Computed values

GdAuZn2 in Cmcm by r²SCAN => magnetization 1.17 T, spin polarization ratio at the Fermi level 6 %
Sr₂Ir₃PdSb₄ in P4̄m2 by r²SCAN => imaginary part of the interband dielectric function at 0.5 eV 48, imaginary part of the interband dielectric function at 0.75 eV 53, imaginary part of the interband dielectric function at 1 eV 29, imaginary part of the interband dielectric function at 1.25 eV 24, imaginary part of the interband dielectric function at 1.5 eV 19, imaginary part of the interband dielectric function at 2 eV 7.8
ordered RhSb₀.₅As₀.₅ in Pmn2₁ by r²SCAN (remark: metallic, and in good metals electrons carry most of the heat) => ratio of bulk to shear moduli (K/G) 2.62, longitudinal elastic wave velocity (v_l) 4.95 km s⁻¹, v_t 2.49 km s⁻¹, Debye-averaged speed of sound 2.80 km s⁻¹, Debye temperature T_D 323 K, κ_min 0.83 W m⁻¹ K⁻¹
Na₂CaP₄O₁₂ in P4/nbm by r²SCAN => shear modulus G 43.6 GPa, elastic modulus (E) 108 GPa, Poisson's ratio σ 0.24, density ρ 2.90 g/cm^3, K 68.5 GPa, universal anisotropy index A^U 0.24
KNa₄Cu₃F₁₂ in Im3̄ by r²SCAN => EFG asymmetry parameter η at the Cu site 0.07, magnitude of the Cu quadrupole coupling constant 81.1 MHz, Cu NQR frequency ν_NQR (highest line) 40.6 MHz, main component V_zz of the EFG tensor at F 12.6 ×10²¹ V/m², EFG asymmetry parameter η at the F site 0.15
K₃TlTh₂S₆ in C2/m by r2SCAN+rVV10 => CBM effective mass 1.00 m_e
CoGeTeO₆ in P3̄1c by r2SCAN+U => elastic tensor component C11 339 GPa, elastic tensor component C12 158 GPa, elastic tensor component C13 76.2 GPa, elastic tensor component C33 186 GPa, elastic tensor component C44 56.6 GPa, elastic tensor component C15 -6.8 GPa
NaIrAsO₆ in P3̄1c by r2SCAN shifted to the HSE06 gap => index of refraction at 589 nm for light polarized perpendicular to the c-axis 3.43, real part of the refractive index for E ∥ c at 589 nm 2.34
Cs₂PbPuSe₄ in P2/m by r2SCAN+rVV10 => enthalpy of formation -1.38 eV atom⁻¹
Ba₂CaRuO₆ in Fm3̄m by r²SCAN => magnetization 0.16 T, spin polarization ratio at the Fermi level 100 %
RhPdPt₂ in R3̄m by r²SCAN => bulk resistivity times mean free path along the axis where the product is largest 8.85 ×10⁻¹⁶ Ω m², transport spin polarization -7 %
Zr₄InC₂Sb in P6̄m2 by r²SCAN => imaginary part of the interband dielectric function at 3 eV 11, imaginary part of the interband dielectric function at 5 eV 11
cubic Laves phase ThMg₂ by r²SCAN => Th 6d partial density of states at the Fermi level per eV per Th atom 1.53, Th 5f partial density of states at the Fermi level per eV per Th atom 0.28
ordered BaMg₂In₁.₅Al₀.₅ in P4̄m2 by r²SCAN => Ba 5p orbital occupancy per atom 6.0, centroid of the occupied Ba 5p PDOS (E_F = 0) -13.69 eV, In 5s orbital occupancy per atom 1.6, centroid of the occupied In 5s PDOS (E_F = 0) -5.30 eV, In 5p orbital occupancy per atom 3.3, centroid of the occupied In 5p PDOS (E_F = 0) -1.41 eV
glaserite-type Tl2MoO4 in P-3m1 by r²SCAN => conduction-band effective mass parallel to the ab plane 2.9 m_e, conduction-band effective mass along c 1.4 m_e
TiZn₆Al in Cmmm by r²SCAN => bulk modulus B_0 96 GPa
Li2CuTaSe4 in P-42m by r2SCAN+rVV10 => average Bader volume of Li 3.9 Å^3, average Bader volume of Cu 15.1 Å^3, average Bader volume of Ta 15.6 Å^3, average Bader volume of Se 42.7 Å^3
Sc₄HfIn₅ in P4/mmm by r²SCAN => minimum Hf–In interatomic distance 3.12 Å, minimum Sc–In interatomic distance 3.13 Å
Rb₂W₃O₉(TeO₃) in P31c by r²SCAN => mean net atomic charge of Rb from Bader analysis 0.92 e, mean net atomic charge of W from Bader analysis 3.13 e, mean net atomic charge of Te from Bader analysis 2.42 e, mean net atomic charge of O from Bader analysis -1.14 e
Zr₄In₅Al₂ in P2/m by r²SCAN => Al 3p orbital occupancy per atom 2.2, centroid of the occupied Al 3p PDOS (E_F = 0) -3.39 eV
Na₃TlRh₂O₆ in C2/m by r²SCAN => formation energy relative to the convex hull 16 meV/atom, cohesive energy 4.06 eV atom⁻¹, density ρ 6.83 g/cm^3, ΔE_f with SOC -1.283 eV atom⁻¹
Sc₃P₂Se in I4/mmm by r²SCAN => bare plasma frequency ω_pl 4.29 eV, square root of the mean-square Fermi velocity 7.10 ×10⁵ m/s, bulk resistivity × electron mean free path 19.2 ×10⁻¹⁶ Ω m², minimum unscreened plasma frequency 4.11 eV, largest principal plasma frequency 4.38 eV, product of bulk resistivity and mean free path (ρ_0λ) along the optimal axis 18.5 ×10⁻¹⁶ Ω m²
GdNi₅ in P6/mmm by r²SCAN => imaginary part of the interband dielectric function at 3 eV 12, imaginary part of the interband dielectric function at 5 eV 7.2
CrZrSe₄ in P2/m by r2SCAN+rVV10 => enthalpy of formation -1.07 eV atom⁻¹